Calculations on KRuS3 (R-3m) with DFT-r2SCAN yield a calculated VBM–CBM gap of 0.00 eV.

With WC, we obtain for Ba2MoWO6 (Fm-3m) a calculated VBM–CBM gap of 0.00 eV.

Calculations on MnSnS3 (P21/m) (spins ferromagnetic) with DFT-HSE06 yield a calculated VBM–CBM gap of 0.00 eV.

Calculations on Al3Ga5Se5S3 (P3m1) (at 4.5 GPa) with HSE06+D3(BJ) yield a calculated VBM–CBM gap of 1.30 eV.

With HISS, we obtain for Fe2WCSn (P4/mmm) (-1% equibiaxial strain in (001)) a calculated VBM–CBM gap of 0.00 eV.

With DFT-HSE06, we obtain for In3Ta2 (P4/m) a calculated VBM–CBM gap of 0.00 eV.

With PBEsol+DMFT, we obtain for MoW2 (Cmcm) a calculated VBM–CBM gap of 0.00 eV.

With DFT-HSE06, we obtain for anatase hafnium dioxide a calculated VBM–CBM gap of 6.11 eV. When HfO2 (phase not stated) is measured, the band gap is 6.0 eV.

Calculations on TiCuAl2 (P4/mmm) with DFT-r2SCAN yield a calculated VBM–CBM gap of 0.00 eV.

With DFT-PBEsol, we obtain for AlCu5Ru (R3m) a calculated VBM–CBM gap of 0.00 eV.

With r²SCAN-L, we obtain for Rb2LiNiF6 (Fm-3m) (spins alternating (001) planes) (remark: doubtful: the cells may differ in a second way, such as a distortion that only some of them made, so their differences needn't come from the stated change) a calculated VBM–CBM gap of 0.27 eV.

With BLYP, we obtain for Ru3Mo (Pmm2) (+1% uniaxial deformation along [010]) a calculated VBM–CBM gap of 0.00 eV.